Computed values

When a surface Al atom (bonded to 3 O, and to O of the adsorbate; 0.3 Å above the adsorbate-free surface's top heavy atom) beside intact adsorbed acetylacetone (enol) on clean α-Al₂O₃(0001) slab (at a coverage of 0.73/nm²) is calculated with r²SCAN ΔSCF on r²SCAN+rVV10 geometries (remark: at best metastable, as a reacted form is lower), the Al 2p3/2 relative binding energy (substrate line set to zero) is -0.07 eV, the initial-state term of ΔE_B(Al 2p3/2) relative to the substrate line is -0.43 eV and the final-state contribution to the Al 2p3/2 core-level shift relative to the substrate peak is 0.36 eV.